monoclinic HfO2(-111) with a hydroxylated surface of 2.3 μ1-OH and 2.3 bridging OH per nm², in which 3.1 OH per nm² were replaced by Br, recoil ejection of Br from the surface, single trajectory, Br bonded to 2 Hf atoms of the slab and 0.29 Å lower than the highest atom, given 6.028 eV of kinetic energy along the outward normal, 1.31 nm² supercell, T = 0 K
functional: r²SCAN molecular dynamics
potential energy gain after 131.8 fs: 4.35 eV

amorphous SiO2 with 4.1 Si-CH3 per nm², one impact of a neutral 25 eV Kr atom, normally incident, aim offset 0.1 Å from the highest Si atom, line passing H (1.7 Å above the top) at 1.28 Å and C (0.8 Å above the top) at 1.40 Å, slab 0 K, depth origin at the host's highest atom, increasing downward, negative above
functional: r²SCAN molecular dynamics
remark: the total energy wasn't well conserved; one trajectory, not a mean; a learned potential made the glass
potential energy gain after 1.3 fs: -0.01 eV
potential energy gain after 10.3 fs: 0.08 eV
potential energy gain after 19.3 fs: 0.67 eV
potential energy gain after 28.3 fs: 1.79 eV
potential energy gain after 37.3 fs: 3.56 eV
potential energy gain after 47.8 fs: 9.39 eV

(111) surface of aluminum, initially bare, with 1.2 bromine atoms added per square nanometer, recoil ejection of AlBr from the surface, AlBr with 6 Al-Al bonds to the surface given 2.963 eV of translational energy straight out along the normal, its Al starting 2.37 Å under the highest atom, single run in a 0.83 nm² cell at 0 K
functional: r²SCAN molecular dynamics
potential energy gain after 23.37 fs: 0.11 eV
potential energy gain after 46.72 fs: 0.44 eV
potential energy gain after 70.09 fs: 0.98 eV
potential energy gain after 101.26 fs: 1.73 eV
potential energy gain after 144.11 fs: 2.13 eV
potential energy gain after 202.55 fs: 2.52 eV

bromine-terminated silicon (100) in the 2×1 reconstruction (one Br at each end of every dimer), one impact of a neutral 35 eV Ar atom, normal incidence, aimed 0.1 Å from the highest atom (Br), path passing 0.10 Å from Br 2.1 Å above the top and 0.70 Å from Si at the top, slab at 0 K, depth below the host's highest atom (negative above)
functional: r²SCAN molecular dynamics
remark: one trajectory, not a mean
potential energy gain after 1 fs: -0.01 eV
potential energy gain after 6 fs: 0.03 eV
potential energy gain after 11 fs: 0.69 eV
potential energy gain after 16.2 fs: 5.55 eV
potential energy gain after 23.7 fs: 24.53 eV
potential energy gain after 26.3 fs: 17.21 eV